Relaxed structures from a DFT study of hexafluorobutadiene adsorbed on 4H-SiC(0001), with one H on each top Si atom

They can include metastable forms and reference structures, such as a clean host or a free molecule. Learned potentials proposed many of the starting structures, and made any amorphous part.

A slab (C52F6H24Si48), relaxed in r2SCAN+rVV10 with the first 36 atoms held:
130
Lattice="10.6518 0 0 -5.3259 9.2248 0 0 0 32" pbc="T T F"
H 0 0 5
H 5.326 0 5
H 2.663 1.537 5
H 7.989 1.537 5
H 0 3.075 5
H 5.326 3.075 5
H -2.663 4.612 5
H 2.663 4.612 5
H 0 6.15 5
H 5.326 6.15 5
H -2.663 7.687 5
H 2.663 7.687 5
C 0 0 6.098
C 5.326 0 6.098
C 2.663 1.537 6.098
C 7.989 1.537 6.098
C 0 3.075 6.098
C 5.326 3.075 6.098
C -2.663 4.612 6.098
C 2.663 4.612 6.098
C 0 6.15 6.098
C 5.326 6.15 6.098
C -2.663 7.687 6.098
C 2.663 7.687 6.098
Si 3.551 0 6.729
Si 8.877 0 6.729
Si 0.888 1.537 6.729
Si 6.213 1.537 6.729
Si -1.775 3.075 6.729
Si 3.551 3.075 6.729
Si 0.888 4.612 6.729
Si 6.213 4.612 6.729
Si -1.775 6.15 6.729
Si 3.551 6.15 6.729
Si -4.438 7.687 6.729
Si 0.888 7.687 6.729
C 3.551 0 8.617
C 8.877 0 8.617
C 0.888 1.537 8.617
C 6.214 1.537 8.617
C -1.775 3.075 8.617
C 3.551 3.075 8.617
C 0.888 4.612 8.617
C 6.213 4.612 8.617
C -1.775 6.15 8.617
C 3.551 6.15 8.617
C -4.438 7.687 8.617
C 0.888 7.687 8.617
Si 0 0 9.246
Si 5.326 0 9.247
Si 2.663 1.537 9.246
Si 7.989 1.537 9.246
Si 0 3.075 9.246
Si 5.326 3.075 9.246
Si -2.663 4.612 9.245
Si 2.663 4.612 9.246
Si 0 6.15 9.246
Si 5.326 6.15 9.246
Si -2.663 7.687 9.246
Si 2.663 7.688 9.246
C 0 0 11.13
C 5.326 0 11.13
C 2.663 1.537 11.13
C 7.989 1.537 11.13
C 0 3.075 11.129
C 5.326 3.075 11.13
C -2.663 4.612 11.129
C 2.663 4.612 11.13
C 0 6.15 11.129
C 5.325 6.15 11.13
C -2.663 7.688 11.129
C 2.663 7.688 11.13
Si 1.775 0 11.765
Si 7.101 0 11.766
Si -0.887 1.537 11.765
Si 4.438 1.537 11.766
Si 1.776 3.075 11.765
Si 7.101 3.075 11.764
Si -0.887 4.612 11.762
Si 4.438 4.612 11.766
Si 1.776 6.15 11.764
Si -3.551 6.15 11.762
Si -0.888 7.687 11.764
Si 4.438 7.687 11.766
C 1.775 0 13.657
C 7.101 0 13.659
C -0.887 1.537 13.657
C 4.438 1.537 13.659
C 1.776 3.075 13.657
C 7.101 3.075 13.656
C -0.888 4.612 13.654
C 4.438 4.612 13.659
C 1.777 6.15 13.655
C -3.552 6.15 13.653
C -0.887 7.687 13.657
C 4.438 7.687 13.659
Si 0 0 14.276
Si 5.326 -0.001 14.275
Si 2.663 1.537 14.276
Si 7.989 1.539 14.274
Si 0 3.075 14.272
Si 5.327 3.075 14.276
Si -2.664 4.614 14.267
Si 2.663 4.612 14.276
Si 0.002 6.148 14.268
Si 5.327 6.15 14.276
Si -2.664 7.686 14.271
Si 2.663 7.687 14.276
H 0.001 0.003 15.767
H 2.662 1.535 15.767
H 7.991 1.542 15.765
H 0.002 3.078 15.762
H 5.331 3.074 15.767
H 2.659 4.614 15.767
H 7.982 4.618 15.755
H 0.008 6.143 15.757
H 5.333 6.149 15.767
H -2.668 7.682 15.761
H 2.659 7.685 15.767
H -0.002 9.221 15.766
F -0.974 2.404 18.222
F 7.717 3.347 18.168
C -1.639 3.535 18.202
C -1.03 4.728 18.219
F 0.312 4.731 18.245
F -3.006 6.017 18.238
C -1.663 6.02 18.217
C -1.055 7.212 18.203
F 0.241 7.401 18.173
F -1.72 8.344 18.222

A slab (C52F6H24Si48), relaxed in r2SCAN+rVV10 with the first 36 atoms held:
130
Lattice="10.6518 0 0 -5.3259 9.2248 0 0 0 32" pbc="T T F"
H 0 0 5
H 5.326 0 5
H 2.663 1.537 5
H 7.989 1.537 5
H 0 3.075 5
H 5.326 3.075 5
H -2.663 4.612 5
H 2.663 4.612 5
H 0 6.15 5
H 5.326 6.15 5
H -2.663 7.687 5
H 2.663 7.687 5
C 0 0 6.098
C 5.326 0 6.098
C 2.663 1.537 6.098
C 7.989 1.537 6.098
C 0 3.075 6.098
C 5.326 3.075 6.098
C -2.663 4.612 6.098
C 2.663 4.612 6.098
C 0 6.15 6.098
C 5.326 6.15 6.098
C -2.663 7.687 6.098
C 2.663 7.687 6.098
Si 3.551 0 6.729
Si 8.877 0 6.729
Si 0.888 1.537 6.729
Si 6.213 1.537 6.729
Si -1.775 3.075 6.729
Si 3.551 3.075 6.729
Si 0.888 4.612 6.729
Si 6.213 4.612 6.729
Si -1.775 6.15 6.729
Si 3.551 6.15 6.729
Si -4.438 7.687 6.729
Si 0.888 7.687 6.729
C 3.551 0 8.617
C 8.877 0 8.617
C 0.888 1.537 8.617
C 6.214 1.537 8.617
C -1.775 3.075 8.617
C 3.551 3.075 8.617
C 0.888 4.612 8.617
C 6.213 4.612 8.617
C -1.775 6.15 8.617
C 3.551 6.149 8.617
C -4.438 7.687 8.617
C 0.888 7.687 8.617
Si 0 -0.001 9.246
Si 5.326 0 9.246
Si 2.663 1.537 9.246
Si 7.989 1.537 9.245
Si 0 3.075 9.245
Si 5.326 3.075 9.246
Si -2.663 4.612 9.245
Si 2.663 4.612 9.246
Si 0 6.15 9.246
Si 5.326 6.15 9.246
Si -2.663 7.687 9.246
Si 2.663 7.687 9.246
C 0 -0.001 11.13
C 5.326 0 11.129
C 2.663 1.537 11.13
C 7.989 1.537 11.129
C 0 3.075 11.129
C 5.325 3.075 11.129
C -2.663 4.612 11.129
C 2.663 4.612 11.129
C 0 6.15 11.129
C 5.326 6.15 11.13
C -2.663 7.687 11.13
C 2.664 7.687 11.129
Si 1.775 -0.001 11.766
Si -0.887 1.537 11.763
Si 4.438 1.537 11.765
Si 1.776 3.075 11.764
Si 7.101 3.075 11.762
Si -0.888 4.612 11.762
Si 4.438 4.612 11.765
Si -3.551 6.15 11.764
Si 1.776 6.149 11.763
Si -0.888 7.688 11.763
Si 4.438 7.687 11.765
Si 1.775 9.224 11.762
C 1.775 -0.001 13.659
C -0.887 1.538 13.655
C 4.438 1.537 13.657
C 1.775 3.075 13.656
C 7.101 3.075 13.654
C -0.888 4.612 13.654
C 4.438 4.612 13.657
C -3.55 6.149 13.657
C 1.776 6.149 13.655
C -0.888 7.688 13.655
C 4.438 7.687 13.658
C 1.775 9.223 13.654
Si -0.001 0 14.276
Si 5.326 0 14.274
Si 2.663 1.537 14.276
Si 7.989 1.537 14.263
Si 0 3.076 14.27
Si 5.326 3.075 14.275
Si -2.663 4.611 14.27
Si 2.663 4.612 14.274
Si 5.326 6.149 14.276
Si 0 6.15 14.265
Si -2.662 7.686 14.276
Si 2.663 7.687 14.274
H 10.647 0.006 15.767
H 2.662 1.54 15.766
H 7.988 1.534 15.751
H 0 3.079 15.761
H 5.33 3.075 15.765
H 2.66 4.613 15.764
H 7.988 4.607 15.76
H 5.328 6.148 15.766
H 0 6.152 15.753
H -2.658 7.681 15.767
H 2.659 7.688 15.765
H 0.004 9.222 15.765
F 0.861 5.027 18.146
F 7.044 2.506 18.157
F 8.484 0.881 18.322
C 8.308 2.18 18.27
C -1.327 3.047 18.337
C -1.419 4.483 18.338
C -0.403 5.351 18.266
F -0.58 6.651 18.324
F -0.089 2.536 18.429
F -2.656 4.995 18.439

A slab (C52F6H24Si48), relaxed in r2SCAN+rVV10 with the first 36 atoms held:
130
Lattice="10.6518 0 0 -5.3259 9.2248 0 0 0 32" pbc="T T F"
H 0 0 5
H 5.326 0 5
H 2.663 1.537 5
H 7.989 1.537 5
H 0 3.075 5
H 5.326 3.075 5
H -2.663 4.612 5
H 2.663 4.612 5
H 0 6.15 5
H 5.326 6.15 5
H -2.663 7.687 5
H 2.663 7.687 5
C 0 0 6.098
C 5.326 0 6.098
C 2.663 1.537 6.098
C 7.989 1.537 6.098
C 0 3.075 6.098
C 5.326 3.075 6.098
C -2.663 4.612 6.098
C 2.663 4.612 6.098
C 0 6.15 6.098
C 5.326 6.15 6.098
C -2.663 7.687 6.098
C 2.663 7.687 6.098
Si 3.551 0 6.729
Si 8.877 0 6.729
Si 0.888 1.537 6.729
Si 6.213 1.537 6.729
Si -1.775 3.075 6.729
Si 3.551 3.075 6.729
Si 0.888 4.612 6.729
Si 6.213 4.612 6.729
Si -1.775 6.15 6.729
Si 3.551 6.15 6.729
Si -4.438 7.687 6.729
Si 0.888 7.687 6.729
C 3.551 0 8.617
C 8.877 0 8.617
C 0.888 1.537 8.617
C 6.214 1.537 8.617
C -1.775 3.075 8.617
C 3.551 3.075 8.617
C 0.888 4.612 8.617
C 6.214 4.612 8.617
C -1.775 6.15 8.617
C 3.551 6.15 8.617
C -4.438 7.687 8.617
C 0.888 7.687 8.617
Si 0 0 9.246
Si 5.326 0 9.246
Si 2.663 1.537 9.246
Si 7.989 1.537 9.246
Si 0 3.075 9.246
Si 5.326 3.075 9.246
Si -2.663 4.612 9.246
Si 2.663 4.612 9.246
Si 0 6.149 9.246
Si 5.326 6.149 9.246
Si -2.663 7.687 9.246
Si 2.663 7.687 9.246
C 0 0 11.13
C 5.326 0 11.129
C 2.663 1.537 11.129
C 7.989 1.537 11.13
C 0 3.074 11.13
C 5.326 3.075 11.13
C -2.663 4.612 11.13
C 2.663 4.612 11.129
C 0 6.149 11.129
C 5.326 6.149 11.129
C -2.663 7.687 11.129
C 2.663 7.687 11.129
Si 1.775 0 11.764
Si 7.101 -0.001 11.765
Si -0.888 1.537 11.764
Si 4.438 1.537 11.764
Si 1.776 3.074 11.763
Si 7.101 3.074 11.764
Si -0.888 4.612 11.764
Si 4.438 4.612 11.765
Si -3.551 6.15 11.764
Si 1.776 6.149 11.763
Si -0.888 7.687 11.762
Si 4.439 7.687 11.764
C 1.776 -0.001 13.658
C -0.888 1.536 13.657
C 4.438 1.538 13.655
C 1.776 3.074 13.655
C 7.101 3.074 13.656
C -0.888 4.612 13.658
C 4.438 4.612 13.658
C -3.551 6.149 13.656
C 1.776 6.149 13.654
C -0.888 7.687 13.653
C 4.439 7.687 13.655
C 1.775 9.224 13.658
Si 5.324 0 14.273
Si 2.664 1.537 14.274
Si 7.989 1.537 14.276
Si 0.001 3.073 14.27
Si 5.326 3.074 14.274
Si 2.662 4.612 14.273
Si 7.987 4.612 14.273
Si 0.001 6.151 14.266
Si 5.326 6.15 14.274
Si -2.662 7.686 14.271
Si 2.665 7.686 14.274
Si -5.326 9.224 14.274
H 5.314 0.002 15.761
H 2.664 1.539 15.765
H 7.99 1.538 15.766
H 0.008 3.067 15.76
H 5.326 3.072 15.764
H 2.654 4.614 15.765
H 7.98 4.614 15.762
H 0.003 6.161 15.755
H 5.327 6.152 15.764
H -2.656 7.682 15.764
H 2.672 7.678 15.762
H 5.325 9.223 15.764
F -0.881 4.63 17.808
F 1.141 8.147 17.887
C 0.312 4.748 18.341
C 0.316 7.22 18.414
F -1.432 8.761 18.38
F 0.854 3.587 18.604
C 0.891 5.918 18.618
C -0.94 7.586 18.679
F 2.136 5.898 19.131
F -1.827 6.806 19.248

A slab (C52F6H24Si48), relaxed in r2SCAN+rVV10 with the first 36 atoms held:
130
Lattice="10.6518 0 0 -5.3259 9.2248 0 0 0 32" pbc="T T F"
H 0 0 5
H 5.326 0 5
H 2.663 1.537 5
H 7.989 1.537 5
H 0 3.075 5
H 5.326 3.075 5
H -2.663 4.612 5
H 2.663 4.612 5
H 0 6.15 5
H 5.326 6.15 5
H -2.663 7.687 5
H 2.663 7.687 5
C 0 0 6.098
C 5.326 0 6.098
C 2.663 1.537 6.098
C 7.989 1.537 6.098
C 0 3.075 6.098
C 5.326 3.075 6.098
C -2.663 4.612 6.098
C 2.663 4.612 6.098
C 0 6.15 6.098
C 5.326 6.15 6.098
C -2.663 7.687 6.098
C 2.663 7.687 6.098
Si 3.551 0 6.729
Si 8.877 0 6.729
Si 0.888 1.537 6.729
Si 6.213 1.537 6.729
Si -1.775 3.075 6.729
Si 3.551 3.075 6.729
Si 0.888 4.612 6.729
Si 6.213 4.612 6.729
Si -1.775 6.15 6.729
Si 3.551 6.15 6.729
Si -4.438 7.687 6.729
Si 0.888 7.687 6.729
C 3.551 0 8.617
C 8.877 0 8.617
C 0.888 1.538 8.617
C 6.214 1.537 8.617
C -1.775 3.075 8.617
C 3.551 3.075 8.617
C 0.888 4.612 8.617
C 6.214 4.612 8.617
C -1.775 6.15 8.617
C 3.551 6.15 8.617
C -4.438 7.687 8.617
C 0.888 7.687 8.617
Si 0 0 9.246
Si 5.326 0 9.246
Si 2.663 1.538 9.246
Si 7.989 1.537 9.246
Si 0 3.075 9.246
Si 5.326 3.075 9.246
Si -2.663 4.612 9.246
Si 2.663 4.612 9.246
Si 0 6.15 9.246
Si 5.326 6.15 9.246
Si -2.663 7.687 9.246
Si 2.663 7.687 9.246
C 0 0 11.129
C 5.326 0 11.13
C 2.663 1.538 11.129
C 7.989 1.538 11.129
C 0 3.075 11.13
C 5.326 3.075 11.129
C -2.663 4.612 11.129
C 2.663 4.612 11.129
C 0 6.15 11.129
C 5.326 6.15 11.129
C -2.663 7.687 11.129
C 2.663 7.687 11.129
Si 1.776 0 11.764
Si 7.101 0 11.764
Si -0.888 1.538 11.764
Si 4.438 1.537 11.764
Si 1.775 3.075 11.765
Si 7.101 3.075 11.765
Si -0.887 4.612 11.764
Si 4.438 4.612 11.763
Si -3.551 6.15 11.763
Si 1.775 6.149 11.763
Si -0.888 7.687 11.765
Si 4.438 7.688 11.762
C 1.776 0 13.655
C 7.101 0 13.656
C -0.887 1.538 13.656
C 4.438 1.537 13.656
C 1.776 3.075 13.658
C 7.102 3.075 13.658
C -0.887 4.613 13.655
C 4.438 4.612 13.655
C 1.775 6.149 13.654
C -3.551 6.15 13.656
C -0.888 7.687 13.658
C 4.437 7.689 13.654
Si 0.002 0.001 14.274
Si 5.326 0 14.274
Si 2.663 1.537 14.274
Si 7.99 1.536 14.275
Si 0 3.075 14.274
Si 5.325 3.074 14.273
Si -2.662 4.613 14.271
Si 2.663 4.613 14.271
Si 0.001 6.149 14.274
Si 5.324 6.152 14.265
Si -2.664 7.687 14.273
Si 2.662 7.686 14.271
H 0.01 0.001 15.762
H 5.327 0.001 15.765
H 2.664 1.535 15.764
H 7.99 1.536 15.766
H -0.001 3.077 15.765
H 5.321 3.071 15.762
H -2.656 4.616 15.761
H 2.667 4.618 15.764
H 0.003 6.148 15.765
H 5.316 6.16 15.754
H -2.669 7.684 15.765
H 2.655 7.678 15.759
F 6.133 4.732 17.817
F 4.063 8.233 17.89
C 6.614 5.834 18.342
F 2.26 6.293 18.37
C 4.462 7.055 18.411
F -2.759 5.74 18.605
C 5.879 6.914 18.613
C 3.525 6.141 18.67
F -4.144 7.992 19.12
F 3.766 4.983 19.235
